RPBE run on O8SnW3 [Immm, no. 71] (remark: doubtful: it includes the strain energy of another functional's geometry) finished: mixing enthalpy with respect to P42/mnm SnO2 and P42/mnm WO2 = 79.36 meV atom⁻¹
RPBE run on O8Sn3W [Immm, no. 71] (remark: doubtful: it includes the strain energy of another functional's geometry) finished: mixing enthalpy with respect to P42/mnm SnO2 and P42/mnm WO2 = 14.70 meV atom⁻¹